Simulation summary

Compound; Symmetry; System; Method; Remark; Surface formation energy [J/m2]
PbSi9O20; I-4, tetragonal; (110) slab; DFT-r2SCAN; may be polar; 1.6
Fe7CoN2; Fm-3m, cubic; (210) slab; DFT-r2SCAN; -; 2.0
orthorhombic YFeO3; Pnma; (120) surface; r2SCAN+U; -; 1.5
ThH2S; Pmmn, orthorhombic; (011) slab; DFT-r2SCAN; -; 0.8